We ran DFT (LDA) on a neutral O vacancy (4-fold site) in Sr2BiNbO6 [R3] (30-atom cell, from the pure elements) (remark: doubtful: it includes the strain energy of another functional's geometry) and found that its E_form is 4.91 eV. We ran rev-vdW-DF2 on neutral Cu on the As site (next to 3 Ni) in hexagonal Sr₂NiCuAs₂ [P6̄m2, hexagonal] (24-atom cell, from the pure elements) (remark: doubtful: it includes the strain energy of another functional's geometry) and found that its E_form is 2.84 eV. When tetragonal FeRh₂Ge [I4/mmm, tetragonal] is calculated with PBEsol+SOC, the D(E) averaged from about 0.2 eV below to about 0.2 eV above EF is 0.804 states/eV per atom, the maximum site-projected spin moment is 2.953 Bohr magnetons and the maximum magnitude of the site-projected orbital moment is 0.082 Bohr magnetons. We ran HISS on a (101) film of VPd3Cu2 (about 13 Å thick ({301} on the underlying tetragonal axes)) and found that its workfunction is 4.42 eV. When Na3Ca2TaO6 [Fddd] is calculated with HLE17, the calculated largest energy gap near the Fermi level is 4.622 eV and the calculated gap between the highest occupied and lowest unoccupied levels is 4.622 eV. We ran DFT (r2SCAN) on F at the O position (site 3 of 4) in orthorhombic SrB₄O₇ [Pmn2₁, orthorhombic] (1 in 28) (remark: doubtful: the cell isn't fully relaxed) and found that its net magnetic moment of the simulation cell (spin only) is 1 Bohr magnetons and its maximum site-projected spin moment is 0.229 Bohr magnetons. We ran hybrid DFT (HSE06) on Ga substituting for Cd (site 5 of 6) in Cd6Se5Te [Pm] (1 in 12) (remark: doubtful: it includes the strain energy of another functional's geometry) and found that its substitution energy E_sub is 1.11 eV. We ran hybrid DFT (HSE06) on a neutral In vacancy (site 4 of 4) in In9SnBi2 [P4/mmm] (24-atom cell) and found that its D(E) averaged from about 0.4 eV below to about 0.4 eV above EF is 0.455 states/eV per atom. Experiment gives bulk InP (phase not stated) a band gap of 1.42 eV (direct, at low temperature). When the (100) tetragonal InP surface [P4₂/mnm, tetragonal] (14.3 Å film) is calculated with hybrid DFT (HSE06), the calculated VBM–CBM gap is 1.76 eV. We ran hybrid DFT (HSE06) on the (112̄0) trigonal CsNaPH surface [P3m1, trigonal] (10.2 Å film) and found that its conduction band minimum below the vacuum level is 1.67 eV. We ran DFT (r2SCAN) on orthorhombic Y₂IrNi [Amm2, orthorhombic] and found that its enthalpy of formation is -0.66 eV/atom. We ran hybrid DFT (HSE06) on S at the O position (next to 3 Ge) in orthorhombic GeSiO₄ [Pmmm, orthorhombic] (1 in 32) and found that its calculated largest energy gap near the Fermi level is 4.123 eV and its calculated gap between the highest occupied and lowest unoccupied levels is 4.123 eV. When neutral interstitial Ti in cubic Hf₃TiO₈ [P4̄3m, cubic] (24-atom cell, from the pure elements) is calculated with DFT (r2SCAN), the E_form is 2.16 eV. When neutral Sn on the Fe site in cubic LiNbFeSn [F4̄3m, cubic] (32-atom cell) is calculated with DFT (r2SCAN) (remark: doubtful), the mean radial displacement of the defect's first coordination shell (positive outward) is 0.150 Å and the maximum host-atom displacement is 0.157 Å. When monoclinic Ba₃La₃AsP₂Se₃ [Cm, monoclinic] is calculated with MACE-MPA-0 (machine-learned potential), the mean atomic volume is 32.6 Å³ per atom. When the (100) surface of CsRbPdSe2 [Imm2] (7.6 Å film) is calculated with rev-vdW-DF2, the ionization potential (IP) is 2.82 eV.